Simulation summary

At the r2SCAN + T-matrix and Boltzmann transport level, an As atom occupying a Zn lattice site in ZnInGaO₄ [No. 160] (ordered model, q = +1, n_def = 1×10²⁰ cm⁻³, without phonon-carrier scattering) (remark: this method missed its lab check on dopants that give free carriers; the defect's scattering is probably a little low; the real, disordered material conducts heat much less well) shows an average defect scattering rate of 0.5 THz phonons from the force-constant difference alone of 0.055 ns⁻¹ and an average defect scattering rate of 1 THz phonons from the force-constant difference alone of 1.2 ns⁻¹.